Compound; Case; Method; Remark; Length of the shortest adsorbate-to-surface C-Zr bond [angstrom]; Length of the shortest adsorbate-to-surface C-O bond [angstrom]; Maximum adsorption-induced C–C bond length change [angstrom]; Largest C-H bond length change upon adsorption [angstrom]
C2H2 on hydroxylated monoclinic ZrO2(-111) with 4.5 bridging OH per nm²; adsorbed without dissociation, 0.75/nm²; r²SCAN+rVV10; a bond of the surface opens; 2.33; 1.42; 0.131; 0.031